Computed values

[DFT-PBEsol] HfCu4Zn4 in I4/mmm: bulk elastic modulus = 126 GPa
[DFT-PBEsol] V4ZnAlC2 in P-6m2: bulk elastic modulus = 178 GPa
[SevenNet-0 (machine-learned potential)] Sc3CoZn2 in P4/mmm: bulk elastic modulus = 83 GPa
[SevenNet-l3i5 (machine-learned potential)] AlGa3Ge4O14 in P1: bulk elastic modulus = 96 GPa
[MACE-MPA-0 (machine-learned potential)] Ta4WC5 in C2/m: bulk elastic modulus = 388 GPa
[DFT-HSE06] Cd2Ge2P3As in C2: bulk elastic modulus = 71 GPa
[PET-OMAD-S (machine-learned potential)] Sc5GeSe2S3 in C2/m: bulk elastic modulus = 73 GPa
[rev-vdW-DF2] SiBiTe3 in P-31m: bulk elastic modulus = 22 GPa
[rVV10] TiSn4Se10 in C2/m: bulk elastic modulus = 36 GPa
[MACE-MPA-0 (machine-learned potential)] Sr4Te3Se5 in P1: bulk elastic modulus = 29 GPa
[DFT-PBEsol] Hf6NO in R-3: bulk elastic modulus = 159 GPa
[r²SCAN+D3(BJ)] AlTe in C2/m: bulk elastic modulus = 24 GPa
[PET-OMat-S (machine-learned potential)] Zr3Ti3Ir2 in R32 (remark: doubtful: the cell is unstable against strain in DFT): bulk elastic modulus = 150 GPa
[SevenNet-0 (machine-learned potential)] KV2Br6 in P-31m: bulk elastic modulus = 15 GPa
[DFT-PBEsol] Rb5AgO2S in P4/mmm: bulk elastic modulus = 24 GPa
[PET-OMat-S+D3(BJ) (machine-learned potential)] Ba2Sr2ZnHgBi4 in Cm: bulk elastic modulus = 29 GPa
[DFT-PBEsol] Ca2SnTe3 in P-3m1: bulk elastic modulus = 42 GPa
[DFT-PBEsol] Mg2ZnHgSe2Te2 in Amm2: bulk elastic modulus = 45 GPa
[PET-MAD-S 1.6 (machine-learned potential)] Sc2BiSe in R-3m: bulk elastic modulus = 63 GPa
[DFT-r2SCAN] Hf3Ru2Ga in P4/mmm: bulk elastic modulus = 170 GPa
[DFT-r2SCAN] La2PbO5 in Pbam: bulk elastic modulus = 145 GPa
[DFT-PBEsol] Be2Zn2TeS3 in Cm: bulk elastic modulus = 76 GPa
[PET-OMAD-S (machine-learned potential)] Rb3HCl2 in P-3m1: bulk elastic modulus = 14 GPa
[DFT-r2SCAN] CoPd4Ni3 in P3m1: bulk elastic modulus = 186 GPa
[PET-OMAD-S (machine-learned potential)] HfSc3Zn2Al6 in R3m: bulk elastic modulus = 92 GPa
[PET-OMat-S (machine-learned potential)] Ti2NiPd3Si2Ge2 in C2: bulk elastic modulus = 139 GPa
[Stillinger-Weber (force field)] Cd3ZnTe2Se2 in C2: bulk elastic modulus = 52 GPa
[PET-MAD-S 1.6 (machine-learned potential)] Cs2RbKCd4Sb4 in C2/m: bulk elastic modulus = 23 GPa
[MACE-MPA-0 (machine-learned potential)] Mo2N3 in Cm: bulk elastic modulus = 184 GPa
[PET-OMAD-S (machine-learned potential)] Zr6InC in R-3: bulk elastic modulus = 103 GPa
[DFT-PBEsol] Y2ScIrGa3SnGe in Pm: bulk elastic modulus = 96 GPa
[DFT-r2SCAN] BeCdSn2P4 in I-4: bulk elastic modulus = 72 GPa